Calculations on RuGa2 [Fddd] (at 3 GPa) with PET-OMat-S (machine-learned potential) yield an atomic volume of 14.2 Å³ per atom. Calculations on CrB-type ZrSi (biaxially strained by +3% in the (010) plane) with HISS yield an electronic DOS in a window of about ±0.2 eV centered on the Fermi energy of 0.245 states/eV per atom, an energy relative to the unstrained structure of 34.02 meV/atom and an average in-plane stress (tensile positive) of 9.720 GPa.